DFT results

AuCu3-type PuAl3 / hybrid DFT (HSE06) (remark: not the ground state) / mean atomic volume 19.2 Å3/atom
Al1 Ge1 Rh2 Y1 [#129] / SevenNet-0 (machine-learned potential) / mean atomic volume 17.9 Å3/atom
carbon disulfide (CS2) [#60], at 6 GPa / HSE06+D3(BJ) / mean atomic volume 18.5 Å3/atom
strontium aluminum niobate (Sr2AlNbO6) [#123], [001] axis strained uniaxially by -2% / DFT (PBEsol) / mean atomic volume 11.8 Å3/atom
Bi1 Hg2 O6 Sb1 [#148] / DFT (PBEsol) / mean atomic volume 14.0 Å3/atom
α-nitrogen [#205], at 2 GPa / r²SCAN+D3(BJ) (remark: doubtful: the pseudopotential, basis or grid may have caused an error) / mean atomic volume 15.9 Å3/atom
NbRu6Si5 [Cmmm] / HSE03 / mean atomic volume 12.9 Å3/atom
Ca6 Hf1 S8 [#225] / DFT (r2SCAN) / mean atomic volume 24.1 Å3/atom